Q: What does r²SCAN+D3(BJ) give for the As_Te defect in moncheite (PtTe₂) (substitution level 1/18)?
A: The unit-cell parameter a is 4.025 angstrom, the c is 5.242 angstrom, the average distance from the dopant site to its 3 nearest neighbors is 2.571 angstrom and the ΔV_atom/V_atom is -1.517 %.

Task: estimate the PBE+D3 result for a 2D form of ordered Ga₀.₅Al₀.₅Te in P3m1 (2L) (remark: doubtful).
Answer: ionization potential 4.46 eV

Task: estimate the HSE result for the Pb_Al defect (site 5 of 6) in GaAl₆As₇ in Cm (substitution level 1/18) (remark: doubtful).
Answer: total magnetization of the cell 0.994 μB

Q: What does LAK give for the neutral v_In defect in InGaZnO₄ in R3m (28-atom supercell, referenced to the pure elements) (remark: doubtful: it includes the strain energy of another functional's geometry)?
A: The defect formation enthalpy ΔH_f is 9.58 eV.

Q: What does LDA give for a (100) slab of Cd₂HgTe₃ in I4̄m2 (thickness t = 9.4 Å)?
A: The ionization potential is 5.37 eV.

Task: estimate the PBE+D3(BJ) result for the (100) surface of Ag2IBr in P4/nmm (4.3 Å film).
Answer: electron affinity (EA) 3.65 eV

Task: estimate the PBE+D3(BJ) result for the neutral v_S defect (next to 3 Nb) in HfNbS₄ in P3̄m1 (24-atom supercell, referenced to the pure elements).
Answer: defect formation enthalpy ΔH_f 2.70 eV

Q: What does GGA-PBEsol give for a (100) slab of Ti₂Mo₂CN in Imm2 (thickness t = 8.4 Å)?
A: The average nearest-neighbour interatomic distance is 2.018 angstrom, the slab thickness between the outermost nuclei is 6.606 angstrom and the minimum interatomic distance is 1.940 angstrom.

Task: estimate the WC result for a (010) slab of TiSi in Cmmm (thickness t = 12.3 Å) (remark: doubtful: it includes the strain energy of another functional's geometry).
Answer: surface energy γ 1.36 J/m2

Task: estimate the MEAM (force field) result for PdNi in C2/m.
Answer: frequency of the lowest Γ-point optical mode (negative values denote imaginary frequencies) 118.3 cm-1

Task: estimate the PBEsol+D3 result for a neutral Ar interstitial in SrGa2Se4 in Cccm (28-atom cell).
Answer: computed largest E_g near the Fermi energy 1.868 eV and computed E_gap (HOMO-LUMO) 1.868 eV

Q: What does GGA-PBE give for a (010) slab of ordered Hg₀.₂₅Zn₀.₇₅S in Cm (thickness t = 3.9 Å)?
A: The ionization potential is 6.18 eV.

Task: estimate the rSCAN result for NaLiTaNbO₆ in R3 (remark: doubtful: it includes the strain energy of another functional's geometry).
Answer: energy relative to the composition-weighted average of NaLiNb₂O₆ and NaLiTa₂O₆ in their R3 forms 2.185 meV atom⁻¹

Task: estimate the LDA result for the neutral v_Ta defect (site 3 of 3) in TiTa₃Nb₂C₃ in Cm (27-atom supercell, referenced to the pure elements) (remark: doubtful: it includes the strain energy of another functional's geometry).
Answer: defect formation enthalpy ΔH_f 5.45 eV

Task: estimate the r²SCAN+D3(BJ) result for a 2D form of tetradymite (Bi₂Te₂S) in R3̄m (2L).
Answer: cleaving energy 0.31 J/m2

Q: What does HSE06@PBE give for ordered MoSe₁.₇₅Te₀.₂₅ in P3m1?
A: The computed largest E_g near the Fermi energy is 0.997 eV and the computed E_gap (HOMO-LUMO) is 0.997 eV.